First-principles data

Task: estimate the LAK on r2SCAN geometries result for an O atom (bonded to 1 In, 1 Ga and 1 Zn; 3.90 Å from the defect) at an O vacancy (charge 0; the missing O was bonded to 2 In and 2 Zn; nearest metals Zn at 1.6 Å, Zn at 1.9 Å, In at 2.1 Å, In at 2.5 Å and Ga at 3.4 Å) in amorphous In-Ga-Zn-O (In:Ga:Zn = 2:1:1) (remark: such values missed their lab check; a learned potential made the glass; the sign means little, as η is near 1).
Answer: ¹⁷O QCC (C_Q) 3.93 MHz

Task: estimate the LAK on r2SCAN geometries result for an O atom (bonded to 2 Ga and 1 Zn; 1.90 Å from the defect) at interstitial H (charge +1; as a hydroxyl; nearest metals Ga at 2.4 Å, Ga at 2.5 Å, Ga at 2.8 Å, Ga at 2.8 Å and In at 3.2 Å) in amorphous In-Ga-Zn-O (In:Ga:Zn = 2:3:1) (remark: such values missed their lab check; a learned potential made the glass).
Answer: ¹⁷O QCC (C_Q) -3.57 MHz

Task: estimate the r²SCAN result for an O atom (bonded to 2 In and 1 Ga; 3.35 Å from the defect) at an O vacancy holding one H (charge +1; as H on metal; the missing O was bonded to 1 In and 2 Ga; nearest metals Ga at 1.7 Å, In at 2.2 Å, Ga at 2.5 Å, Zn at 3.0 Å and Ga at 3.5 Å) in low-density amorphous structure of InGaZnO$_{4}$ at 5.53 grams per cubic centimetre (remark: such values missed their lab check; a learned potential made the glass).
Answer: ¹⁷O QCC (C_Q) 4.51 MHz and quadrupolar asymmetry parameter η$_{Q}$ 0.65

Task: estimate the HSE06 on r2SCAN geometries result for an O atom (bonded to 1 In and 2 Ga; 3.96 Å from the defect) at an O vacancy holding one H (charge +1; as H on metal; the missing O was bonded to 3 In; nearest metals In at 2.1 Å, In at 2.2 Å, In at 2.6 Å, Zn at 3.3 Å and Zn at 3.5 Å) in amorphous In-Ga-Zn oxide (In:Ga:Zn = 3:1:2) (remark: such values missed their lab check; a learned potential made the glass).
Answer: ¹⁷O QCC (C_Q) 5.99 MHz

Q: What does LAK on r2SCAN geometries give for an O atom (bonded to 1 Ga and 2 Zn; to 1 Ga and 3 Zn without the defect; 3.01 Å from the defect) at an O vacancy (charge +2; the missing O was bonded to 2 In, 1 Ga and 1 Zn; nearest metals In at 2.4 Å, In at 2.5 Å, Zn at 2.6 Å, Ga at 2.8 Å and Zn at 2.9 Å) in amorphous In-Ga-Zn-O (In:Ga:Zn = 2:1:3) (remark: such values missed their lab check; a learned potential made the glass)?
A: The ¹⁷O QCC (C_Q) is 3.57 MHz.

Task: estimate the LAK on r2SCAN geometries result for an O atom (bonded to 2 In and 1 Ga at 1.86 to 2.17 Å) in amorphous In-Ga-Zn oxide (In:Ga:Zn = 1:2:1) (defect-free, quenched sample 3) (remark: such values missed their lab check; a learned potential made the glass).
Answer: ¹⁷O QCC (C_Q) 3.54 MHz

Q: What does HSE06 on r2SCAN geometries give for an O atom (bonded to 3 Ga at 1.83 to 2.05 Å) (the higher in coupling of 2 such) in amorphous In-Ga oxide (In:Ga = 1:1) (defect-free, quenched sample 3) (remark: such values missed their lab check; a learned potential made the glass)?
A: The ¹⁷O QCC (C_Q) is 5.09 MHz.

Q: What does LAK on r2SCAN geometries give for an O atom (bonded to 1 In, 1 Ga and 1 Zn; 3.04 Å from the defect) at interstitial H (charge -1; as a hydroxyl; nearest metals Zn at 2.5 Å, Ga at 2.5 Å, In at 2.7 Å, In at 2.8 Å and Ga at 3.0 Å) in amorphous In-Ga-Zn-O (In:Ga:Zn = 3:2:1) (remark: such values missed their lab check; a learned potential made the glass; metals trap two of the electrons, and in HSE06 such forms are almost never as stable as charge +1; the sign means little, as η is near 1)?
A: The ¹⁷O QCC (C_Q) is -2.76 MHz.

Q: What does HSE06 on r2SCAN geometries give for an O atom (bonded to 4 In; 3.23 Å from the defect) at an O vacancy (charge 0; the missing O was bonded to 3 In; nearest metals In at 1.9 Å, In at 2.0 Å, In at 2.3 Å, In at 3.5 Å and In at 3.8 Å) in amorphous In-Ga-Zn-O (In:Ga:Zn = 10:1:1) (remark: such values missed their lab check; a learned potential made the glass; it may ionize in a larger cell)?
A: The ¹⁷O QCC (C_Q) is 1.91 MHz.

Task: estimate the r²SCAN result for an O atom (bonded to 2 Ga and 1 Zn; 3.04 Å from the defect) at an O vacancy holding two H (charge 0; as two H on metals; the missing O was bonded to 2 Ga and 1 Zn; nearest metals Ga at 1.7 Å, Zn at 2.0 Å, Ga at 2.0 Å, Ga at 3.1 Å and In at 3.4 Å) in amorphous In-Ga-Zn-O (In:Ga:Zn = 1:3:2) (remark: such values missed their lab check; a learned potential made the glass).
Answer: ¹⁷O QCC (C_Q) 5.66 MHz and quadrupolar asymmetry parameter η$_{Q}$ 0.53

Task: estimate the r²SCAN result for an O atom (bonded to 1 In, 1 Ga and 1 Zn; 3.45 Å from the defect) at interstitial H (charge +1; as a hydroxyl; nearest metals Ga at 2.4 Å, Zn at 2.5 Å, Zn at 2.6 Å, Zn at 2.8 Å and Ga at 2.9 Å) in amorphous In-Ga-Zn-O (In:Ga:Zn = 1:1:2) (remark: such values missed their lab check; a learned potential made the glass).
Answer: ¹⁷O QCC (C_Q) 4.49 MHz and quadrupolar asymmetry parameter η$_{Q}$ 0.26

Task: estimate the r²SCAN result for an O atom (bonded to 3 In; 3.08 Å from the defect) at an O vacancy holding one H (charge -1; as H on metal; the missing O was bonded to 3 In and 1 Ga; nearest metals Ga at 1.6 Å, In at 2.2 Å, In at 2.4 Å, In at 2.5 Å and Ga at 3.4 Å) in amorphous In-Ga-Zn-O (In:Ga:Zn = 2:1:2) (remark: such values missed their lab check; a learned potential made the glass; it may ionize in a larger cell; metals trap two of the electrons, and in HSE06 such forms are almost never as stable as charge +1; includes a lasting rearrangement of the glass).
Answer: ¹⁷O QCC (C_Q) 5.13 MHz and quadrupolar asymmetry parameter η$_{Q}$ 0.12